{"compound": "monoclinic NaGe₂N₃", "space_group": "Cm", "method": "r²SCAN", "density [g/cm³]": 4.77, "energy above competing phases [meV/atom]": 19, "cohesive energy [eV/atom]": 4.19}
{"compound": "rhombohedral BaNa₄O₃", "space_group": "R3̄", "system": "compare: mixture", "method": "RPBE against the same mixture", "energy in RPBE above the mixture of its competing phases [meV per atom]": 48}
{"compound": "trigonal Cs₉Sb₂I₃", "space_group": "P3̄m1", "method": "r2SCAN+rVV10", "net moment [μB per atom]": 0.00}
{"compound": "half-Heusler BiAuCa", "method": "r2SCAN+rVV10", "density [g/cm³]": 9.15, "energy above competing phases [meV/atom]": -94, "cohesive energy [eV/atom]": 3.65, "states at Fermi level [per eV per atom]": 0.09}
{"compound": "20 nm Si with [P] = 4.6×10²⁰ cm⁻³ on a background of [In] = 1×10¹⁸ cm⁻³ (anneal: 1200 °C, 0.0035 s)", "method": "r2SCAN solubility by mass action in a pair-diffusion simulation", "active dopant at the surface [10¹⁹ cm⁻³]": 28.3}
{"compound": "cubic barium aluminum tantalate", "space_group": "Fm3̄m", "system": "(110) face, alternative slab cut", "method": "r²SCAN", "remark": "may be polar", "surface energy [J/m²]": 3.40}
{"compound": "trigonal Pb₂CdB₂O₆", "space_group": "P3̄", "method": "r2SCAN, averaged at 300 K", "mean hole mass [mₑ]": 2.91}
{"compound": "hexagonal sodium sulfide", "space_group": "P6₃/mmc", "method": "r²SCAN", "energy of formation [eV per atom]": -1.18, "observed": "Na2S (Fm-3m): formation enthalpy = -364.8 kJ/mol, or -1.26 eV/atom (298 K)"}